Simulation summary

InSiSe3 in C2/m, (20-1) surface, ending in Se over Se and In, from the bulk band edges
functional: HSE06
ionization energy: 5.51 eV

O<sub>4</sub>TiV in C2/m, No. 12, (001) facet, O-terminated, with O and Ti beneath, from the bulk band edges
functional: HSE06
ionization energy: 6.97 eV

Ba2NiF6 in I4/mmm, (001) surface, ending in F over Ba, from the bulk band edges
functional: HSE06
ionization energy: 7.37 eV

Ca<sub>2</sub>Cu<sub>3</sub>O<sub>5</sub> in Cmmm, No. 65, (100) facet, Ca<sub>2</sub>Cu<sub>3</sub>O<sub>5</sub>-terminated, with Ca<sub>2</sub>Cu<sub>3</sub>O<sub>5</sub> beneath, from the bulk band edges
functional: r2SCAN
ionization energy: 4.71 eV

layered perovskite Nb<sub>2</sub>O<sub>7</sub>Sr<sub>2</sub> in Cmc2<sub>1</sub>, No. 36, (010) facet, O-terminated, with Sr, O and Nb beneath, from the bulk band edges
functional: HSE06
ionization energy: 7.63 eV

CoO<sub>4</sub>PdZn in Imma, No. 74, (011) facet, terminated by a half-occupied layer of Pd, with Zn beneath, from the bulk band edges
functional: HSE06
ionization energy: 5.78 eV

Sr2H3I in P-3m1, (0001) surface, ending in half a plane of I over Sr, from the bulk band edges
functional: HSE06
ionization energy: 5.24 eV

Cr<sub>4</sub>LaMn<sub>3</sub>O<sub>12</sub> in Im-3, No. 204, (110) facet, terminated by 2 O, with Mn<sub>2</sub>Cr<sub>2</sub>O<sub>2</sub> beneath, from the bulk band edges
functional: r2SCAN+U
ionization energy: 6.23 eV